titanium cluster (n = 5) on a bare TiC(100) substrate, lowest-lying isomer found, unreacted with the support; PBEsol (remark: the same calculation in r2SCAN+rVV10 missed its lab check; rests on an intact structure that is metastable against reacting with the surface); binding energy per atom against isolated adatoms (positive if bound) 0.58 eV; energy to detach one atom as an isolated adatom 0.70 eV; energy per atom relative to the bulk metal 0.70 eV; binding energy per atom against free atoms (positive if bound) 5.13 eV; energy to split into adsorbed clusters of 3 and 2 atoms 0.82 eV
pristine CoSi2(111) terminated by a complete Si–Co–Si triple layer, O atom (in C3H5O; bonded to C, and to Si of the surface) of reacted EtCOOH (split into C3H5O (on Co and Si) and OH (on Si)), areal coverage of 0.91 per square nanometer; r²SCAN ΔSCF on r²SCAN+rVV10 geometries (remark: its lab check passed, but had no case like this; other products may be lower); core-level O 1s binding energy (from the Fermi level, calibrated to one measured line) 531.70 eV
gaseous PH(NH2), name: amidohydridophosphorus; r²SCAN-D4//ωB97X-D3(BJ) (remark: not checked against measurements); anion vertical detachment energy 0.85 eV
an isolated pair of neutral Cr and Ga atoms, lowest electronic state found, classical scattering by the repulsive part of the potential, Cr striking Ga at rest, by laboratory energy; scalar-relativistic r²SCAN (remark: not checked against measurements); nuclear stopping cross section (at 175 eV) 307 eV Å²; nuclear stopping cross section (at 524 eV) 554 eV Å²; nuclear stopping cross section (at 1746 eV) 943 eV Å²; nuclear stopping cross section (at 5237 eV) 1460 eV Å²
hydroxylated α-cristobalite SiO2(101) with 4.9 single silanols per nm², reaction Hf-O-H* + AlMe3 → Hf-O-AlMe2* + CH4 (next cycle's ligand exchange; following O-H* + HfCl4 → O-HfCl3* + HCl and then O-HfCl3* + H2O → O-HfCl2(OH)* + HCl and then O-HfCl2(OH)* + H2O → O-HfCl(OH)2* + HCl and then O-HfCl(OH)2* + H2O → O-Hf(OH)3* + HCl; the grafted Hf is bonded to one O and one OH of the surface), surface cell area 1.63 nm²; RPBE//r²SCAN+rVV10 (remark: r2SCAN+rVV10 missed its lab check on barriers); activation barrier (from the adsorbed state) 0.62 eV; transition-state energy (relative to the separated reactants) 0.14 eV; reverse barrier (from the adsorbed products) 1.60 eV; overall barrier (largest rise from any state to a later one, desorption included) 0.70 eV
the gas-phase dissociative electron attachment e⁻ + Si(allyl)Me3 → Si(allyl)Me2⁻ (rearranged) + CH3; ωB97M-V//ωB97X-D3(BJ) (remark: not checked against measurements); thermochemical threshold energy at 0 K 2.90 eV
product complex of the gas-phase ligand exchange TiF4 + Al(N(CH3)2)3 → Ti(N(CH3)2)F3 + Al(N(CH3)2)2F, spin-zero state; ωB97X-D3(BJ); entropy at 298 K and 1 bar relative to the separated reactants -164.7 J/(mol K); Ti-N distance (additional bond between the two reactants) 2.08 Å; Ti-N Mayer bond order (additional bond between the two reactants) 0.65; F-Al distance (additional bond between the two reactants) 1.76 Å; F-Al Mayer bond order (additional bond between the two reactants) 0.69; total Hirshfeld charge on the first reactant's atoms -0.42 e
ZnO (zinc oxide), aluminum at the zinc position paired with nitrogen at the oxygen position, charge 0, Cs symmetry, local vibrational mode: the 8th highest of 9, in a phonon gap; r²SCAN; share of the mode's kinetic energy (on the defect's Al) 0.33; share of the mode's kinetic energy (on an O 1.81 Å from the defect's Al, the highest in share of 3 such) 0.15; share of the mode's kinetic energy (on an O 1.81 Å from the defect's Al, the 2nd highest in share of 3 such) 0.15; share of the mode's kinetic energy (on a nearby Zn, the higher in share of 2 such) 0.07; share of the mode's kinetic energy (on a nearby Zn, the lower in share of 2 such) 0.07; share of the mode's kinetic energy (on an O 1.81 Å from the defect's Al, the 3rd highest in share of 3 such) 0.05
beta-Ga2O3 (space group No. 12), carbon interstitial defect, ground-state configuration in each charge state; DD-r²SCAN (remark: not checked against measurements); transition level above valence band (+4/+2) 2.92 eV; pressure coefficient of the transition level's height above the valence band (+4/+2) -8 meV/GPa; pressure coefficient of the transition level's depth below the conduction band (+4/+2) 53 meV/GPa
InGaZnO4 in a low-density amorphous state at 4.75 g/cm³, 12 O atoms (those within 4 Å of the defect) at an O vacancy (charge 0; the missing O was bonded to 2 In, 1 Ga and 1 Zn; nearest metals Ga at 2.0 Å, Zn at 2.5 Å, In at 2.6 Å, In at 2.9 Å and Zn at 3.3 Å); r²SCAN (remark: not checked against measurements; a learned potential made the glass); mean initial-state O 1s binding-energy shift (relative to the same atoms without the defect) -0.02 eV
amorphous oxide of In and Zn in the atomic ratio 1:1, In atom (neighbours O at 1.99, 2.02, 2.09 and 2.16 Å; nearest metal In at 3.04 Å; 2.07 Å from the defect) at an O vacancy (charge +2; the missing O was bonded to 4 In; nearest metals In at 2.1 Å, In at 2.3 Å, In at 2.3 Å, In at 2.6 Å and Zn at 3.0 Å); r²SCAN (remark: not checked against measurements; a learned potential made the glass; without the cell's charged background, about 0.2 eV higher per unit of positive charge; with the core hole its sign may differ); initial-state In 1s binding-energy shift (relative to its element's mean in the defect-free film) 0.26 eV; initial-state In 1s binding-energy shift (relative to the same atom without the defect) 0.51 eV
the aqueous cleavage of the Sn-O bond of Sn(OH)3-OSn(OH)3 (a cluster model of SnO2) by HF with H3O⁺, 3 further explicit waters, etchant at 1 mol/L, its parts already together, a path on which the metal first binds the new group; r²SCAN-D4/SMD//B3LYP-D4 (remark: this method missed its lab check; the change with temperature is unreliable; the metal has fewer neighbors than in many solids, so may react far more easily than its film; the metal may hold too few waters; ωB97M-V's barriers on metals are below measured ones; forms with a further bridge, which can be much lower, were left out); log10 of the Eyring rate per bond in s⁻¹ (80 °C, 1 mol/L of preassociated etchant) 6.3